First-principles data

Calculations on a neutral As atom on Si's site in clean Si(001)-(2×1) surface with P as the topmost atomic layer (2.36 nm² cell) with r2SCAN+rVV10 yield a mean length of the As atom's bonds to the host (in the ninth atomic layer) of 2.43 Å.

With r2SCAN+rVV10, we obtain for the reaction As (adatom) + Si (top layer) → As (top layer) + Si (adatom) (incorporation of an adatom) on clean strained Si(001)-(2×1), ε∥ = +1.5% (2.44 nm² cell) a bond length averaged over the As adatom's bonds to the host lattice of 2.40 Å and an average As–substrate bond length for As incorporated in the top layer of 2.43 Å.